r2SCAN meta-GGA predicts that CaYRh4Sn2 [P-6m2] has an electrons per atom (filled shells, Y 4d) of 1.9, a band centre from the Fermi level (filled shells, Y 4d) of -2.57 eV, an electrons per atom (filled shells, Rh 4d) of 8.6, a band centre from the Fermi level (filled shells, Rh 4d) of -2.10 eV, an electrons per atom (filled shells, Sn 5s) of 1.4 and a band centre from the Fermi level (filled shells, Sn 5s) of -8.06 eV.

r2SCAN meta-GGA predicts that Mg2 Pd1 Pt1 [No. 139] has an electrons per atom (filled shells, Pd 4d) of 9.6, a band centre from the Fermi level (filled shells, Pd 4d) of -3.24 eV, an electrons per atom (filled shells, Pt 5d) of 9.4 and a band centre from the Fermi level (filled shells, Pt 5d) of -3.34 eV.

r2SCAN meta-GGA predicts that In1 Pt4 Sn3 Sr2 [No. 115] has an electrons per atom (filled shells, Sn 5s) of 1.5, a band centre from the Fermi level (filled shells, Sn 5s) of -7.79 eV, an electrons per atom (filled shells, Sn 5p) of 2.9 and a band centre from the Fermi level (filled shells, Sn 5p) of -3.32 eV.

r2SCAN meta-GGA gives Ba1 Mg11 Pd1 [No. 12] an electrons per atom (filled shells, Ba 5p) of 6.0, a band centre from the Fermi level (filled shells, Ba 5p) of -13.61 eV, an electrons per atom (filled shells, Pd 4d) of 9.7 and a band centre from the Fermi level (filled shells, Pd 4d) of -2.96 eV.

r2SCAN meta-GGA predicts that N1 P1 Ti3 [No. 63] has an electrons per atom (filled shells, Ti 3d) of 2.9, a band centre from the Fermi level (filled shells, Ti 3d) of -2.48 eV, an electrons per atom (filled shells, P 3p) of 3.8, a band centre from the Fermi level (filled shells, P 3p) of -4.58 eV, an electrons per atom (filled shells, N 2p) of 4.1 and a band centre from the Fermi level (filled shells, N 2p) of -5.35 eV.

r2SCAN meta-GGA gives Sc2RhAg [Fm-3m] an electrons per atom (filled shells, Sc 3d) of 1.8, a band centre from the Fermi level (filled shells, Sc 3d) of -2.15 eV, an electrons per atom (filled shells, Rh 4d) of 8.5, a band centre from the Fermi level (filled shells, Rh 4d) of -2.61 eV, an electrons per atom (filled shells, Ag 4d) of 9.7 and a band centre from the Fermi level (filled shells, Ag 4d) of -5.71 eV.

r2SCAN meta-GGA predicts that Ag4 Au7 Pd1 [No. 2] has an electrons per atom (filled shells, Pd 4d) of 9.5, a band centre from the Fermi level (filled shells, Pd 4d) of -2.21 eV, an electrons per atom (filled shells, Ag 4d) of 9.9, a band centre from the Fermi level (filled shells, Ag 4d) of -4.61 eV, an electrons per atom (filled shells, Au 5d) of 9.8 and a band centre from the Fermi level (filled shells, Au 5d) of -4.26 eV.

r2SCAN meta-GGA gives BaCaGeO4 [P21/m] an electrons per atom (filled shells, Ba 5p) of 5.9, a band centre from the valence band top (filled shells, Ba 5p) of -10.51 eV, an electrons per atom (filled shells, Ge 4s) of 0.5, a band centre from the valence band top (filled shells, Ge 4s) of -5.91 eV, an electrons per atom (filled shells, Ge 4p) of 1.0 and a band centre from the valence band top (filled shells, Ge 4p) of -3.21 eV.

r2SCAN meta-GGA gives cubic Laves phase EuIr2 an electrons per atom (filled shells, Eu 5d) of 1.9, a band centre from the Fermi level (filled shells, Eu 5d) of -2.96 eV, an electrons per atom (filled shells, Eu 4f) of 6.7, a band centre from the Fermi level (filled shells, Eu 4f) of -0.38 eV, an electrons per atom (filled shells, Ir 5d) of 7.9 and a band centre from the Fermi level (filled shells, Ir 5d) of -2.79 eV.

r2SCAN meta-GGA gives Ca2 Cu4 Ga1 Si3 [No. 115] an electrons per atom (filled shells, Si 3p) of 3.5 and a band centre from the Fermi level (filled shells, Si 3p) of -3.00 eV.

r2SCAN meta-GGA predicts that Ir1 Rh1 V2 [No. 123] has an electrons per atom (filled shells, V 3d) of 3.8, a band centre from the Fermi level (filled shells, V 3d) of -2.07 eV, an electrons per atom (filled shells, Rh 4d) of 8.2, a band centre from the Fermi level (filled shells, Rh 4d) of -3.27 eV, an electrons per atom (filled shells, Ir 5d) of 7.9 and a band centre from the Fermi level (filled shells, Ir 5d) of -3.52 eV.

r2SCAN meta-GGA predicts that Cr2 Se2 Te1 [No. 71] has an electrons per atom (filled shells, Se 4p) of 4.6 and a band centre from the Fermi level (filled shells, Se 4p) of -3.38 eV.

r2SCAN meta-GGA predicts that Ba1 Ge2 Pd2 [No. 139] has an electrons per atom (filled shells, Ba 5p) of 6.0, a band centre from the Fermi level (filled shells, Ba 5p) of -13.66 eV, an electrons per atom (filled shells, Pd 4d) of 9.3, a band centre from the Fermi level (filled shells, Pd 4d) of -3.54 eV, an electrons per atom (filled shells, Ge 4s) of 1.6 and a band centre from the Fermi level (filled shells, Ge 4s) of -8.61 eV.

r2SCAN meta-GGA gives Sc7 Zr2 [No. 63] an electrons per atom (filled shells, Sc 3d) of 1.8, a band centre from the Fermi level (filled shells, Sc 3d) of -0.91 eV, an electrons per atom (filled shells, Zr 4d) of 3.3 and a band centre from the Fermi level (filled shells, Zr 4d) of -0.98 eV.

r2SCAN meta-GGA predicts that Fe1 Ni8 Si2 [No. 71] has an electrons per atom (filled shells, Fe 3d) of 6.5, a band centre from the Fermi level (filled shells, Fe 3d) of -3.62 eV, an electrons per atom (filled shells, Ni 3d) of 8.9, a band centre from the Fermi level (filled shells, Ni 3d) of -2.13 eV, an electrons per atom (filled shells, Si 3p) of 3.2 and a band centre from the Fermi level (filled shells, Si 3p) of -4.84 eV.

r2SCAN meta-GGA predicts that Al1 Cu14 Mn1 [No. 38] has an electrons per atom (filled shells, Mn 3d) of 5.6, a band centre from the Fermi level (filled shells, Mn 3d) of -3.22 eV, an electrons per atom (filled shells, Cu 3d) of 9.8, a band centre from the Fermi level (filled shells, Cu 3d) of -3.11 eV, an electrons per atom (filled shells, Al 3p) of 2.9 and a band centre from the Fermi level (filled shells, Al 3p) of -4.05 eV.

r2SCAN meta-GGA predicts that Ge3 O1 Zr5 [No. 193] has an electrons per atom (filled shells, O 2p) of 4.9 and a band centre from the Fermi level (filled shells, O 2p) of -6.47 eV.

r2SCAN+rVV10 predicts that Br6 Ca1 Ge1 Pb1 [No. 163] has an electrons per atom (filled shells, Br 4p) of 5.5 and a band centre from the valence band top (filled shells, Br 4p) of -2.40 eV.

r2SCAN meta-GGA predicts that Cu1 In3 Mg12 [No. 123] has an electrons per atom (filled shells, Cu 3d) of 9.8, a band centre from the Fermi level (filled shells, Cu 3d) of -2.94 eV, an electrons per atom (filled shells, In 5s) of 1.7, a band centre from the Fermi level (filled shells, In 5s) of -5.61 eV, an electrons per atom (filled shells, In 5p) of 3.6 and a band centre from the Fermi level (filled shells, In 5p) of -2.50 eV.

r2SCAN meta-GGA predicts that Ca3InSn3 [C2/m] has an electrons per atom (filled shells, In 5s) of 1.3, a band centre from the Fermi level (filled shells, In 5s) of -5.96 eV, an electrons per atom (filled shells, In 5p) of 2.3, a band centre from the Fermi level (filled shells, In 5p) of -3.29 eV, an electrons per atom (filled shells, Sn 5s) of 1.6 and a band centre from the Fermi level (filled shells, Sn 5s) of -7.39 eV.

r2SCAN meta-GGA gives Rb2Sn2Ge2O7 [P-3m1] an electrons per atom (filled shells, Rb 4p) of 6.0, a band centre from the valence band top (filled shells, Rb 4p) of -9.68 eV, an electrons per atom (filled shells, Sn 5s) of 1.5, a band centre from the valence band top (filled shells, Sn 5s) of -3.92 eV, an electrons per atom (filled shells, Sn 5p) of 1.3 and a band centre from the valence band top (filled shells, Sn 5p) of -2.66 eV.

r2SCAN+rVV10 gives C4H4Mo2N2O6 [No. 61] an electrons per atom (filled shells, Mo 4d) of 3.4, a band centre from the valence band top (filled shells, Mo 4d) of -4.35 eV, an electrons per atom (filled shells, C 2p) of 2.7, a band centre from the valence band top (filled shells, C 2p) of -5.19 eV, an electrons per atom (filled shells, O 2p) of 4.7 and a band centre from the valence band top (filled shells, O 2p) of -2.68 eV.

r2SCAN+rVV10 predicts that C6H18Cl2N18O4Zn [No. 143] has an electrons per atom (filled shells, N 2p) of 3.6, a band centre from the valence band top (filled shells, N 2p) of -5.11 eV, an electrons per atom (filled shells, H 1s) of 0.5, a band centre from the valence band top (filled shells, H 1s) of -7.28 eV, an electrons per atom (filled shells, Cl 3p) of 3.5 and a band centre from the valence band top (filled shells, Cl 3p) of -2.32 eV.

r2SCAN meta-GGA gives Rh1 Si3 Y2 [No. 194] an electrons per atom (filled shells, Y 4d) of 2.1, a band centre from the Fermi level (filled shells, Y 4d) of -2.68 eV, an electrons per atom (filled shells, Rh 4d) of 8.5, a band centre from the Fermi level (filled shells, Rh 4d) of -2.78 eV, an electrons per atom (filled shells, Si 3p) of 2.9 and a band centre from the Fermi level (filled shells, Si 3p) of -3.50 eV.